Calculated properties

Within r2SCAN+rVV10, Na/Al co-substituted wurtzite ZnO with cation-site fractions of 8.33% Na and 8.33% Al (zero stress, one Zn<sub>40</sub>Na<sub>4</sub>Al<sub>4</sub>O<sub>48</sub> SQS supercell, coherent switching path through the planar layered-hexagonal structure) is found to have a mean travel of the anions relative to the cations of 1.235 Å and an effective charge of an anion over its travel of -2.01 e. Within r2SCAN+rVV10, polar o-HfO<sub>2</sub> co-doped on the cation sublattice with La (6.25%) and Nb (6.25%) ((001) epitaxial film, biaxial strain of +2%, alloy modelled by one Hf<sub>28</sub>La<sub>2</sub>Nb<sub>2</sub>O<sub>64</sub> SQS, spatially uniform switching by oxygen transit through the metal planes, via Pbcm) is found to have a mean travel of the anions relative to the cations of 0.752 Å and an effective charge of an anion over its travel of -2.09 e. Within r2SCAN+rVV10, polar o-HfO<sub>2</sub> co-doped on the cation sublattice with Sc (12.5%) and W (6.25%) (stress-free, single Hf<sub>26</sub>Sc<sub>4</sub>W<sub>2</sub>O<sub>64</sub> special quasirandom structure, collective polarization reversal through the Pbcm intermediate with oxygen crossing the cation planes) is found to have a mean travel of the anions relative to the cations of 0.711 Å and an effective charge of an anion over its travel of -2.05 e. Ca/Si co-substituted wurtzite AlN with cation-site fractions of 16.7% Ca and 16.7% Si ((0001)-oriented film at +1% epitaxial strain, biaxial, one Al<sub>32</sub>Ca<sub>8</sub>Si<sub>8</sub>N<sub>48</sub> special quasirandom structure, uniform switching through the hexagonal layered (h-BN-type) phase) was studied in r2SCAN+rVV10, where its mean travel of the anions relative to the cations equals 1.142 Å and its effective charge of an anion over its travel equals -3.03 e. wurtzite AlN with Mg on 8.33% of the cation sites and Si on 8.33% of the cation sites ((0001) film at 0% biaxial strain, one quasi-random Al40Mg4Si4N48 cell, uniform polarization reversal through the layered hexagonal structure) was studied in r2SCAN+rVV10, where its mean travel of the anions relative to the cations equals 1.179 Å and its effective charge of an anion over its travel equals -2.98 e. Within r2SCAN+rVV10, polar o-Hf<sub>0.5</sub>Zr<sub>0.5</sub>O<sub>2</sub> co-doped on the cation sublattice with Ba (6.25%) and Ta (12.5%) (fully relaxed at zero stress, one Hf<sub>13</sub>Zr<sub>13</sub>Ta<sub>4</sub>Ba<sub>2</sub>O<sub>64</sub> special quasirandom structure, uniform switching path that exchanges the polar and spacer layers) is found to have a mean travel of the anions relative to the cations of 0.539 Å and an effective charge of an anion over its travel of -1.93 e. Within r2SCAN+rVV10, Si/C co-substituted wurtzite Al<sub>0.75</sub>Sc<sub>0.25</sub>N (8.33% of cation sites Si, 8.33% of anion sites C) (zero stress, one Al<sub>32</sub>Sc<sub>12</sub>Si<sub>4</sub>C<sub>4</sub>N<sub>44</sub> SQS supercell, coherent switching path through the planar layered-hexagonal structure) is found to have a mean travel of the anions relative to the cations of 1.070 Å and an effective charge of an anion over its travel of -3.09 e. Within r2SCAN+rVV10, Mg/Sn co-substituted wurtzite GaN with cation-site fractions of 16.7% Mg and 16.7% Sn (zero stress, one Ga<sub>32</sub>Mg<sub>8</sub>Sn<sub>8</sub>N<sub>48</sub> SQS supercell, coherent switching path through the planar layered-hexagonal structure) is found to have a mean travel of the anions relative to the cations of 1.280 Å and an effective charge of an anion over its travel of -2.98 e. Within r2SCAN+rVV10, Ca-substituted polar orthorhombic ZrO<sub>2</sub> with Ca on 3.12% of cation sites, having compensating vacancies on 1.56% and uncompensated vacancies on 3.12% of its O sites (stress-free, single Zr<sub>31</sub>CaO<sub>61</sub> special quasirandom structure, collective polarization reversal through the Pbcm intermediate with oxygen crossing the cation planes) is found to have a mean travel of the anions relative to the cations of 0.725 Å and an effective charge of an anion over its travel of -2.00 e. Within r2SCAN+rVV10, polar orthorhombic (Pca21) HfO2 with Y on 6.25% of the cation sites and compensating vacancies on 1.56% of the O sites ((001) film at +2% biaxial strain, one quasi-random Hf30Y2O63 cell, uniform polarization reversal with oxygen crossing the cation planes, through Pbcm) is found to have a mean travel of the anions relative to the cations of 0.732 Å and an effective charge of an anion over its travel of -2.09 e. Within r2SCAN+rVV10, HfO<sub>2</sub> (polar orthorhombic Pca2₁) doped with Y on 12.5% of the cation sublattice and charge-balanced by vacancies on 3.12% of O sites (-2% biaxially strained (001) film, disorder represented by a single Hf<sub>28</sub>Y<sub>4</sub>O<sub>62</sub> SQS, concerted polarization flip, polar and spacer layers exchanging roles) (remark: includes an atom's hop to another site) is found to have a mean travel of the anions relative to the cations of 0.480 Å and an effective charge of an anion over its travel of -2.05 e. polar o-HfO<sub>2</sub> co-doped on the cation sublattice with Ca (3.12%) and Ta (6.25%) (zero stress, single Hf<sub>29</sub>Ta<sub>2</sub>CaO<sub>64</sub> SQS, homogeneous polarization switching via the tetragonal phase) was studied in r2SCAN+rVV10, where its mean travel of the anions relative to the cations equals 0.574 Å and its effective charge of an anion over its travel equals -1.95 e. Within r2SCAN+rVV10, polar o-HfO<sub>2</sub> co-doped on the cation sublattice with Al (6.25%) and Nb (6.25%) (0% biaxially strained (001) film, disorder represented by a single Hf<sub>28</sub>Al<sub>2</sub>Nb<sub>2</sub>O<sub>64</sub> SQS, concerted polarization flip, polar and spacer layers exchanging roles) is found to have a mean travel of the anions relative to the cations of 0.512 Å and an effective charge of an anion over its travel of -1.96 e. Within r2SCAN+rVV10, wurtzite GaN with Mg on 4.17% of the cation sites and Sn on 4.17% of the cation sites (stress-free, one quasi-random Ga44Mg2Sn2N48 cell, uniform polarization reversal through the layered hexagonal structure) is found to have a mean travel of the anions relative to the cations of 1.276 Å and an effective charge of an anion over its travel of -2.97 e. Within r2SCAN+rVV10, Sr/Hf co-substituted wurtzite GaN with cation-site fractions of 12.5% Sr and 12.5% Hf (zero stress, one Ga<sub>36</sub>Sr<sub>6</sub>Hf<sub>6</sub>N<sub>48</sub> SQS supercell, coherent switching path through the planar layered-hexagonal structure) is found to have a mean travel of the anions relative to the cations of 1.249 Å and an effective charge of an anion over its travel of -3.02 e. Within r2SCAN+rVV10, polar o-HfO<sub>2</sub> co-doped on the cation sublattice with Al (6.25%) and V (6.25%) (fully relaxed at zero stress, one Hf<sub>28</sub>Al<sub>2</sub>V<sub>2</sub>O<sub>64</sub> special quasirandom structure, uniform switching path that exchanges the polar and spacer layers) is found to have a mean travel of the anions relative to the cations of 0.391 Å and an effective charge of an anion over its travel of -1.93 e. polar orthorhombic (Pca21) Hf0.5Zr0.5O2 ((101) film at +2% biaxial strain, one quasi-random Hf16Zr16O64 cell, uniform polarization reversal through the tetragonal structure) was studied in r2SCAN+rVV10 (remark: the tetragonal structure is distorted), where its mean travel of the anions relative to the cations equals 0.531 Å and its effective charge of an anion over its travel equals -1.94 e. Within r2SCAN+rVV10, polar orthorhombic Hf<sub>0.5</sub>Zr<sub>0.5</sub>O<sub>2</sub> (Pca2₁) with C on 1.56% of anion sites, charge-compensated by vacancies on 1.56% of O sites (zero stress, single Hf<sub>16</sub>Zr<sub>16</sub>CO<sub>62</sub> SQS, homogeneous polarization switching via the tetragonal phase) is found to have a mean travel of the anions relative to the cations of 0.500 Å and an effective charge of an anion over its travel of -2.00 e. Within r2SCAN+rVV10, wurtzite ZnO with Cd on 8.33% of the cation sites ((0001) film at -1% biaxial strain, one quasi-random Zn44Cd4O48 cell, uniform polarization reversal through the layered hexagonal structure) is found to have a mean travel of the anions relative to the cations of 1.325 Å and an effective charge of an anion over its travel of -1.97 e. polar orthorhombic (Pca21) ZrO2 with Tm on 6.25% of the cation sites and compensating vacancies on 1.56% of the O sites (stress-free, one quasi-random Zr30Tm2O63 cell, uniform polarization reversal through the tetragonal structure) was studied in r2SCAN+rVV10, where its mean travel of the anions relative to the cations equals 0.533 Å and its effective charge of an anion over its travel equals -1.97 e. wurtzite Zn<sub>0.67</sub>Mg<sub>0.33</sub>O doped with Ti (4.17% of cation sites), charge-compensated by cation vacancies (4.17% of cation sites) (zero stress, one Zn<sub>28</sub>Mg<sub>16</sub>Ti<sub>2</sub>O<sub>48</sub> SQS supercell, coherent switching path through the planar layered-hexagonal structure) was studied in r2SCAN+rVV10, where its mean travel of the anions relative to the cations equals 0.997 Å and its effective charge of an anion over its travel equals -1.99 e. Within r2SCAN+rVV10, cation–anion codoped Pca2₁ Hf<sub>0.5</sub>Zr<sub>0.5</sub>O<sub>2</sub> (Y on 12.5% of cation sites, F on 6.25% of anion sites) (stress-free, single Hf<sub>14</sub>Zr<sub>14</sub>Y<sub>4</sub>O<sub>60</sub>F<sub>4</sub> special quasirandom structure, collective polarization reversal through the Pbcm intermediate with oxygen crossing the cation planes) is found to have a mean travel of the anions relative to the cations of 0.727 Å and an effective charge of an anion over its travel of -1.89 e. polar orthorhombic (Pca21) Hf0.5Zr0.5O2 with uncompensated vacancies on 3.12% of the O sites ((111) film at 0% biaxial strain, one quasi-random Hf16Zr16O62 cell, uniform polarization reversal with oxygen crossing the cation planes, through Pbcm) was studied in r2SCAN+rVV10, where its mean travel of the anions relative to the cations equals 0.692 Å and its effective charge of an anion over its travel equals -2.03 e. polar o-ZrO<sub>2</sub> co-doped on the cation sublattice with Ba (6.25%) and Nb (12.5%) (fully relaxed at zero stress, one Zr<sub>26</sub>Nb<sub>4</sub>Ba<sub>2</sub>O<sub>64</sub> special quasirandom structure, uniform switching path that exchanges the polar and spacer layers) was studied in r2SCAN+rVV10, where its mean travel of the anions relative to the cations equals 0.544 Å and its effective charge of an anion over its travel equals -1.95 e.